With rev-vdW-DF2//r²SCAN+rVV10, we obtain for the ligand transfer F* + SiCl3(CH3) → Cl* + SiFCl2(CH3), which hands Cl to a top La atom (originally bonded to 9 F) on (0001) LaF3 (1.33 nm² cell) (remark: not checked against measurements; other bonds change too) an E_ads before reaction (negative = bound) of -0.38 eV, an overall reaction energy, separated reactants to separated products of -0.52 eV, a ΔE_rxn (separated reactants → adsorbed products, before desorption) of -1.07 eV and a desorption energy (E_des) of the gas-phase product of 0.55 eV.

With DD-PBE0 on HSE06 geometries, we obtain for an osmium-for-tin substitution in rutile tin dioxide [P4_2/mnm] (charge +3, spin 1/2, about D2h symmetry, nucleus: O with 3 Sn at 2.04 to 2.12 Å, 3.76 Å from the atom with the most spin, mean of 4 alike) an isotropic ¹⁷O HFCC of -8.70 MHz, a ¹⁷O dipolar hyperfine coupling T (A∥ = a_iso + 2T) of -3.33 MHz, a ¹⁷O quadrupolar coupling constant C_Q of 7.09 MHz and a N↑ − N↓ in the atom's Voronoi cell of 0.019 electrons.

Calculations on RhCl3 + SiH3N(CH3)2 → Rh(N(CH3)2)Cl2 + SiH3Cl (ligand exchange, gas phase) with PBE0-D3(BJ)//ωB97X-D3(BJ) (remark: not checked against measurements; the saddle lies below the separated products; a ground state's spin is unsure; part of the path wasn't followed, so the barrier may be higher) yield an activation enthalpy ΔH‡ at 298 K relative to separated reactants (singlet pathway) of -118.5 kJ mol⁻¹.

With B3LYP-D4/C-PCM, we obtain for the second transition state in the aqueous cleavage of the Si-O bond of Si(OH)2F-OSi(OH)3 (a cluster model of SiO2) by acid hydrolysis with H3O⁺ (no further explicit waters, etchant at 1 mol/L, associative path; at this point: Si-O breaks and H transfer) a Si(central)–O(leaving) bond length of 2.275 Å and an abs(ν_imag) of 136 cm⁻¹.

With RPBE//r²SCAN+rVV10, we obtain for the reaction CH3* + H* → CH4(g) (recombinative desorption) at an adatom and the nearest rest atom (N-CH3 and In-H) on otherwise H-covered InN(0001)-2×2 with N adatoms (1.30 nm² cell) (remark: not checked against measurements; a structure isn't fully relaxed) a ΔE_rxn (separated products) of 0.92 eV and an E_des of the gaseous product of -0.13 eV.

Calculations on Ru on Hf's site in amorphous Hf41Si11N48 (mean over sites) with r2SCAN (remark: not checked against measurements; a learned potential made the glass; some hops don't start from their lowest state; sites were chosen for an easy hop of the host's atom) yield a solute–vacancy binding energy for an adjacent Hf vacancy (positive = attraction) of -0.76 eV.

With r²SCAN+rVV10, we obtain for Al0.75Sc0.25N:Si with compensating cation vacancies, layered hexagonal with the layers fixed flat, cation-site fractions 6.25% Si and 2.08% vacant (clamped to the wurtzite phase's (0001) plane at +3% biaxial strain, one quasi-random Al32Sc12Si3N48 cell) an effective coordination number of N of 4.0 and an average first-shell bond length of N of 1.936 Å.

With r²SCAN-D4//ωB97X-D3(BJ), we obtain for the product complex of the gas-phase ligand exchange MoOCl4 + In(CH3)3 → MoO(CH3)Cl3 + In(CH3)2Cl (singlet) (remark: not checked against measurements) a H − H(separated reactants) at 298 K of -134.7 kJ mol⁻¹.

With rev-vdW-DF2, we obtain for Si2H6 adsorbed on Mo(321) precovered with 7.2 Cl per nm² (1.11 nm² cell) (remark: the layer rearranges into a higher form than its reference, and a lower one may exist; an adsorbed state may be short-lived; it may split as it lands) a Bader charge on the adsorbate (net) of -0.48 e, a Δφ on adsorption of -0.33 eV and a highest unscaled harmonic adsorbate frequency ω_max of 2169 cm⁻¹.

Calculations on a silver–gallium defect pair (Ag(Zn)–Ga(Zn)) in wurtzite zinc oxide [P6_3mc] (charge +1, spin 1/2, about C1 symmetry, nucleus: O with 3 Zn at 1.94 to 1.99 Å and 1 Ag at 2.08 Å, 2.08 Å from the atom with the most spin) with HSE06 yield an integrated p spin density inside the atomic PAW sphere of 0.118 electrons.

Calculations on B on Be's site in wurtzite BeO [P63mc] (net spin 0 μB at charge +1 and 1 μB at charge 0) with HSE06 (remark: one charge is never the lowest (negative U); from an extrapolated curve; such values missed their lab check) yield an energy released on relaxing charge state 0 from the equilibrium geometry of charge state +1 to its own of 3.48 eV.

With optB88-vdW//rev-vdW-DF2, we obtain for SiH3SiH2SiH2 adsorption on CoSi(100) terminated by both Co and Si, bearing 1.9 preadsorbed ethylcyclopentadienyl ligands per nm² (1.56 nm² cell) (remark: the same calculation in rev-vdW-DF2 missed its lab check on clean surfaces; an adsorbate has partly split; an adsorbed state may be short-lived; the clean surface was searched harder than the layer; the clean surface's cell may differ in width) an E_ads − E_ads(clean surface), positive if weaker of 0.24 eV.

With r2SCAN, we obtain for an O atom (bonded to 1 In and 3 Zn; 1.90 Å from the defect) at interstitial H (charge -1; as a hydroxyl; nearest metals Zn at 2.4 Å, Zn at 2.5 Å, Zn at 2.5 Å, Zn at 2.5 Å and In at 3.1 Å) in amorphous oxide of In and Zn in the atomic ratio 1:2 (remark: not checked against measurements; a learned potential made the glass; it may ionize in a larger cell; metals trap two of the electrons, and in HSE06 such forms are almost never as stable as charge +1; includes a lasting rearrangement of the glass; without the cell's charged background, about 0.2 eV higher per unit of positive charge; with the core hole its sign may differ) an O 1s BE shift (initial state only) vs. mean O BE of the defect-free film of -0.08 eV and a change in the atom's initial-state O 1s binding energy on introducing the defect of 0.04 eV.

Calculations on gaseous Mo(NtBu)(NH2) (name: amido(tert-butylimido)molybdenum) with CCSD(T)//ωB97X-D3(BJ) (remark: not checked against measurements) yield a vertical ionization energy of 7.37 eV, an adiabatic ionisation energy of 6.59 eV, an EA (vertical) of 0.77 eV, an adiabatic electron affinity (EA_a) of 0.90 eV and a vertical detachment energy of the anion of 0.86 eV.

Calculations on Mg_1 on clean ZrN(100) with RPBE (remark: the same calculation in r2SCAN+rVV10 missed its lab check on barriers; the program warned about an electronic state) yield a hopping diffusion barrier E_hop along the lowest-barrier direction of 0.335 eV.

Calculations on the elementary step CH3CHCH2NCH3* → CH3CHCHNCH3* + H* on the Al/Cu-terminated θ-CuAl2(101) surface with r²SCAN+rVV10//rev-vdW-DF2 (remark: the same calculation in rev-vdW-DF2 missed its lab check; the surface itself rearranges) yield a transition-state energy relative to the adsorbed reactant of 1.30 eV.

With r²SCAN ΔSCF on r²SCAN+rVV10 geometries, we obtain for an F atom (in a molecule with no bond to the surface; bonded to Cl; one of 2 alike) of intact adsorbed ClF3 on amorphous Al2O3 with 7.2 F per nm² (coverage 0.90 per nm²) (remark: not checked against measurements; one small patch, and a learned potential made the glass; the surface is metastable, as it has a lower form; partly dissociated, with a bond stretched by over 18%; a bond of the surface opens; less sure, as electrons probably drifted into a level that the hole pulls down) a core-level F 1s binding-energy shift relative to F bonded to Cl in gaseous ClF3, a mean over 2 such atoms of 0.45 eV and a screening contribution to the F 1s CLS with respect to F bonded to Cl in ClF3(g), averaged over 2 such reference atoms of -1.35 eV.

With r2SCAN, we obtain for an aluminum–nitrogen defect pair (Al(Ge)–N(O)) in alpha-quartz germanium dioxide (charge +1, C1 symmetry, local vibrational mode: the 5th highest of 5 found about its light atoms, in a phonon gap) (remark: its lab check passed, but had no case like this) a harmonic wavenumber ν̃ of 367 cm⁻¹ and a ν̃_harm (¹⁴N → ¹⁵N at the defect's N) of 364 cm⁻¹.

With PBEsol, we obtain for Si/Sn co-doped tetragonal ZrO2 (P42/nmc) with 3.12% Si and 3.12% Sn on the cation sites (stress-free, one quasi-random Zr30SiSnO64 cell) (remark: not checked against measurements) an ε_∞ (mean) of 5.50.

Calculations on a surface Ti atom (bonded to 6 O; 1.4 Å below the adsorbate-free surface's top heavy atom) beside the adsorbed product of the step O-H* + Ti(OEt)4 → O-Ti(OEt)3* + EtOH on hydroxylated anatase TiO2(001), with 4.7 terminal OH per nm² (coverage 0.78 per nm²) with r²SCAN+rVV10 (remark: the real surface's full reconstruction is left out; the product may have lower forms) yield a shortest Ti-O bond distance of 1.79 Å and a longest Ti–O bond of 2.49 Å.

With r2SCAN, we obtain for an O atom (bonded to 2 In and 1 Zn; to 2 In and 2 Zn without the defect; 2.33 Å from the defect) at an O vacancy holding one H (charge -1; as H on metal; the missing O was bonded to 4 In; nearest metals In at 1.7 Å, In at 1.8 Å, In at 2.2 Å, In at 2.4 Å and Zn at 3.2 Å) in non-crystalline In–Ga–Zn oxide with [In]:[Ga]:[Zn] = 5:1:3 (remark: such values missed their lab check; a learned potential made the glass; it may ionize in a larger cell; metals trap two of the electrons, and in HSE06 such forms are almost never as stable as charge +1) a NQCC C_Q for ¹⁷O of 4.73 MHz and an asymmetry parameter of the nuclear quadrupole interaction of 0.42.

Calculations on cleavage fracture on (111) planes in WSi2 (tungsten disilicide) [I4/mmm] (C11b structure, cut between atomic planes 0.37 Å apart, with Si outermost on both sides) with r2SCAN yield a rigid decohesion energy at an opening of 1.4 Å of 4.429 J/m2, a rigid decohesion energy at an opening of 1.9 Å of 5.119 J/m2, a rigid decohesion energy at an opening of 2.6 Å of 5.471 J/m2, a rigid decohesion energy at an opening of 3.6 Å of 5.619 J/m2 and an energy per unit area to pull the two halves far apart without relaxation of 5.681 J/m2.

With HSE06, we obtain for a vanadium-for-silicon substitution in 4H-silicon carbide (4H polytype, charge -1, spin 1, on the quasi-cubic site of Si, about C3v symmetry, nucleus: C with 4 Si at 1.90 to 1.91 Å, 3.06 Å from the atom with the most spin) a smallest-magnitude principal value of the ¹³C hyperfine tensor of 0.63 MHz, an intermediate-magnitude principal value of the ¹³C hyperfine tensor of -1.40 MHz, a largest-magnitude principal component of the carbon-13 HFC tensor of -1.40 MHz and a core contribution to A_iso(¹³C) of 0.17 MHz.

Calculations on the fourth transition state in the aqueous cleavage of the B-N bond of B(NH2)2-NHB(NH2)2 (a cluster model of boron nitride) by HF (3 further explicit waters, etchant at 1 mol/L, associative path; at this point: B-N breaks) with B3LYP-D4/C-PCM yield a B(central)–N(leaving) bond length of 2.179 Å and an abs(ν_imag) of 240 cm⁻¹.